First-principles data

a-Si2N2O whose surface holds 1.7 NH2, 3.4 OH and 3.4 NH per nm², surface N atom (bonded to 3 H and Si; donating an H bond to F, donating an H bond to N; 0.5 Å below the adsorbate-free surface's top heavy atom) beside intact adsorbed WF6, adsorption density 0.85 nm⁻² by HSE06 ΔSCF on r²SCAN+rVV10 geometries (remark: its lab check passed, but had no case like this; one small patch, and a learned potential made the glass; the surface is metastable, as it has a lower form; a bond of the surface opens) => N 1s core-level binding energy (CLBE, from the surface's pre-adsorption vacuum level, aligned to one measured peak) 406.16 eV, XPS chemical shift of N 1s from the substrate component 3.90 eV